DFT (PBEsol) predicts that the (101) facet of Sr2YCu3O6 [P4/mmm, #123] (d_slab = 10.7 Å) has a surface formation energy of 0.90 J/m².
DFT (PBEsol) predicts that a substitutional manganese impurity at the copper site in stannite Cu2HgSnTe4 (substituted fraction x = 1/8) (remark: doubtful: the moment doesn't fit the electron count, so bands are partly filled on this k-mesh) has a calculated electronic gap between occupied and empty levels of 0.000 eV.
vdW-DF3-opt2 predicts that a neutral platinum vacancy (4-fold site) in YPt2Ge2 [P4/nmm, #129] (calculated in a cell of 30 atoms) has an electronic density of states near the Fermi level (within about 0.4 eV) of 0.482 states/eV per atom.
hybrid DFT (HSE06) gives P substituting for S in LiAgAl2S4 [I-4] (1 in 16) an a-axis length of 5.668 Å, a c of 10.32 Å, a ⟨dNN⟩ (dopant site, 4-fold coordination) of 2.424 Å and a relative change in volume per atom of 0.557 %.
r2SCAN+D4 gives the (110) facet of Mg2Zn3Al2 [C2/m, #12] (d_slab = 11.1 Å) a surface formation energy of 1.01 J/m².
DFT (PBEsol) predicts that the (100) facet of Pd3Ag8 [C2/m, #12] (d_slab = 8.6 Å) has a surface formation energy of 1.39 J/m².
hybrid DFT (HSE06) predicts that La4PdPS2 [P2/m] has an incompressibility of 75 GPa.
GW (G0W0@HSE06) gives Sc2GaF9 [P-3m1] a calculated band gap of 11.71 eV.
DFT-LDA gives a neutral indium vacancy (site 4 of 4) in ordered InSe0.75S0.25 [R3m, #160] (calculated in a cell of 32 atoms) (remark: doubtful) a total spin magnetic moment of the cell of 0.233 Bohr magnetons and a maximum local spin moment of 0.080 Bohr magnetons.
DFT (PBEsol) predicts that ZrNiGe [P4/nmm] has a volume per atom of 15.5 Å³ per atom.
DFT (PBEsol) predicts that the (101) surface of Zr4NbGa3 [I4/mcm] (9.4 Å film) has a surface formation energy of 1.99 J/m².
GAM predicts that the (100) facet of Mn3Ga2Al [Cmmm, #65] (d_slab = 7.6 Å) has a vacuum work function of 4.25 eV.
PET-OMAD-S (machine-learned potential) predicts that a neutral Se vacancy (next to 4 Pd) in Pd5CuSe8 [I-4m2] (28-atom cell, from the pure elements) has a defect formation energy of 1.75 eV.
OFR2 predicts that Cd substituting for Al in Nb6WAl [Pm-3] (1 in 4) has a substitutional energy of 1.47 eV.
hybrid DFT (HSE06) gives a substitutional carbon impurity at the silicon site in HP-clinoenstatite MgSiO3 (C doping level: 25%) a calculated maximum gap around the Fermi energy of 6.367 eV and a calculated electronic gap between occupied and empty levels of 6.367 eV. When undoped MgSiO3 (enstatite, Pbca) is measured, the band gap is 8.8 eV (300 K, normal-incidence specular reflectance).
DFT (r2SCAN) predicts that a substitutional aluminum impurity at the cadmium site (next to 3 S and 1 Se) in Cd6S4SeTe [R3, #146] (substituted fraction x = 1/12) has a substitutional energy of 0.53 eV.
DFT (PBEsol) predicts that a substitutional zinc impurity at the nickel site in ScNi2Al [Fm-3m, #225] (substituted fraction x = 1/16) has an electronic density of states near the Fermi level (within about 0.4 eV) of 0.602 states/eV per atom.
DFT (r2SCAN) predicts that the (100) facet of Ba2Sr3Pd [Immm, #71] (d_slab = 11.0 Å) has a vacuum work function of 2.49 eV.
DFT (r2SCAN) gives As substituting for Se (site 2 of 4) in PbCd5Se6 [R3] (1 in 24) an a-axis length of 7.687 Å, a c of 21.25 Å, a ⟨dNN⟩ (dopant site, 4-fold coordination) of 2.593 Å and a relative change in volume per atom of -0.462 %.
HSEsol gives the (010) surface of Sn2Ge3S2Se3 [Cm] (7.9 Å film) an electron affinity of 3.77 eV.
vdW-DF2 gives the (100) facet of TiVAs [P4/nmm, #129] (d_slab = 8.9 Å) (remark: doubtful: it includes the strain energy of another functional's geometry) a surface formation energy of 1.57 J/m².
DFT (r2SCAN) gives Al2PN [Cm] an a-axis length of 6.056 Å, a b lattice parameter of 10.36 Å and a c of 5.588 Å.
DFT (r2SCAN) predicts that Ni2Ge [P-62m, #189] has an a-axis length of 6.443 Å and a c of 2.933 Å.
DFT (r2SCAN) predicts that neutral niobium on the molybdenum site in TiMo2NbC4 [P-1, #2] (calculated in a cell of 32 atoms) has an average outward relaxation of the first-neighbor shell around the defect of 0.010 Å and a largest displacement of a host atom of 0.057 Å.
HISS gives the (0001) facet of Fe3Ni [R-3m, #166] (d_slab = 5.7 Å) an electronic density of states near the Fermi level (within about 0.2 eV) of 0.100 states/eV per atom, a spin polarisation in the vicinity of the Fermi level of 65.36 % and a maximum local spin moment of 3.336 Bohr magnetons.
HSEsol gives a substitutional tin impurity at the platinum site (next to 2 Cu and 10 Pt) in Pt7Cu [Fm-3m, #225] (substituted fraction x = 1/28) an electronic density of states near the Fermi level (within about 0.4 eV) of 0.719 states/eV per atom.
DFT (r2SCAN) predicts that a substitutional germanium impurity at the gallium site in Zr6FeGa2 [P-62m, #189] (substituted fraction x = 1/6) has a substitutional energy of -0.65 eV.
hybrid DFT (HSE06) predicts that the (010) facet of Ti3Cu2Al4 [C2/m, #12] (d_slab = 4.2 Å) (remark: doubtful: it includes the strain energy of another functional's geometry) has a surface formation energy of 1.70 J/m².
DFT (r2SCAN) predicts that a substitutional bromine impurity at the chlorine site in K2OsO2Cl4 [I4/mmm, #139] (substituted fraction x = 1/16) has a substitutional energy of 0.36 eV.
DFT-LDA predicts that a neutral zinc vacancy (site 2 of 3) in CdZn5O6 [C222, #21] (calculated in a cell of 24 atoms) (remark: doubtful: the moment doesn't fit the electron count, so bands are partly filled on this k-mesh) has a calculated maximum gap around the Fermi energy of 0.697 eV and a calculated electronic gap between occupied and empty levels of 0.000 eV.
SevenNet-0 (machine-learned potential) predicts that CsLiTeCl6 [P312, #149] has an elastic stiffness constant C44 of 6.32 GPa, a Poisson's ratio (Voigt–Reuss–Hill average) of 0.351, a longitudinal wave velocity of the polycrystalline aggregate of 2.873 km s⁻¹, a vt (polycrystal) of 1.376 km s⁻¹ and a Debye characteristic temperature from elastic data of 142.3 K.
DFT (r2SCAN) predicts that the (100) facet of YNiZnSi2 [I-4m2, #119] (d_slab = 5.9 Å) has a nearest-neighbor distance averaged over all atoms of 2.472 Å, a slab thickness d between the centres of the outermost atoms of 4.407 Å and a minimum nearest-neighbour distance of 2.304 Å.